First-principles data

| Crystal | Case | Method | Remark | Quadrupole coupling C_Q of ¹⁷O [MHz] |
|---|---|---|---|---|
| amorphous InGaZnO4 of low density (4.75 g/cm³) | O atom (bonded to 1 In and 2 Ga at 1.84 to 2.42 Å), defect-free, quenched sample 1 | HSE06 on r2SCAN geometries | such values missed their lab check; a learned potential made the glass | 5.12 |